Computed values

- ternary skutterudite Ge₃Ir₂S₃: r²SCAN+rVV10 energy of formation -0.59 eV/atom